intermetallic PtIr2Cu3 in P-6m2, hexagonal by r²SCAN-L → theoretical band gap 0.00 eV
Ge4RuP4 in P1, triclinic, +1.5% biaxial strain parallel to (001) by HSE06 → lattice parameter a 5.142 Å, cell parameter along the b axis 5.852 Å, unit cell dimension c 6.298 Å, theoretical density 5.175 g/cm^3, ⟨d_NN⟩ 2.351 Å, minimum distance from P to its nearest neighbors 2.312 Å
Nb6AlSn in Pm-3 by PET-MAD-S 1.6 (machine-learned potential) → formation enthalpy -0.22 eV per atom
SnSeS4 in P2/m by AFQMC → cohesion energy 3.055 eV per atom
scandium telluride (Sc5Te) in P4/mmm, tetragonal by PBEsol → average volume per atom 23.0 A^3/atom
W5VN6 in P-6m2 by PBEsol → elastic modulus C33 768.0 GPa, elastic modulus C44 140.1 GPa, ν_VRH 0.290, polycrystalline longitudinal elastic wave velocity v_l 6.621 km/s, polycrystalline transverse sound velocity 3.600 km/s, Debye temperature from elastic constants 558.9 K
TaSi5C6 in P3m1 by mTASK → density of states within about 0.4 eV of the Fermi energy 0.142 states/eV per atom
hydrogen iodide (HI) in Cmc2_1, orthorhombic, at p = 1 GPa by HSE06+D3 → lattice parameter a 6.538 Å, cell parameter along the b axis 5.663 Å, unit cell dimension c 5.799 Å, theoretical density 3.957 g/cm^3, ⟨d_NN⟩ 1.634 Å, average distance from the I site to its first coordination shell 1.634 Å [experiment: HI (phase not stated) at ambient pressure: density 3.58 g/cm³ (corrected to 0 K)]
iron germanide (Fe5Ge) in C2/m, monoclinic by PBEsol → average volume per atom 11.1 A^3/atom
intermetallic NbRh2Zn in I4/mmm, tetragonal by r2SCAN → density of states within about 0.2 eV of the Fermi energy 0.351 states/eV per atom, ⟨v_F⟩ 5.912 10⁵ m/s, Drude plasma energy ħω_p averaged over directions 4.839 eV, ab-plane unscreened plasma frequency 2.852 eV, Drude ħω_p (c-axis component) 7.348 eV, ⟨ρλ⟩ (orientational average) 13.48 10⁻¹⁶ Ω m²
Sn3Si6C in Imm2, orthorhombic by HSE03 → average volume per atom 21.7 A^3/atom
radium aluminum indium telluride (RaAlInTe4) in I222, orthorhombic, +1.2% axial strain in the [100] direction by HSE06 → lattice parameter a 7.041 Å, cell parameter along the b axis 8.728 Å, unit cell dimension c 8.852 Å, theoretical density 5.362 g/cm^3, ⟨d_NN⟩ 2.818 Å, minimum distance from Ra to its nearest neighbors 3.706 Å
strontium metavanadate (SrV2O6) in C2/m, monoclinic by PBEsol → direction-averaged hole mass m_h (harmonic mean) 1.500 m_0, VRH shear modulus G 44.14 GPa, polycrystalline Young's modulus (Hill) 109.2 GPa, polycrystalline transverse sound velocity 3.284 km/s, Debye temperature from elastic constants 462.4 K
copper indium gallium sulfide (Cu2InGaS4) in I-4, tetragonal, lattice parameters set to Cu2InGaSe4 values by r²SCAN0 → theoretical band gap 3.22 eV
AlSiCN in P3m1, trigonal, +2.4% biaxial strain parallel to (0001) by PBEsol (remark: without LO-TO splitting) → highest phonon wavenumber at q = 0 (without LO–TO splitting) 751 1/cm
rubidium thallium indium chloride (RbTlIn2Cl4) in P2/m, monoclinic, +2.4% biaxial strain parallel to (010) by PET-OMAD-S (machine-learned potential) → strain energy 2.932 meV atom⁻¹, mean in-plane stress σ_∥ (positive = tensile) 0.599 GPa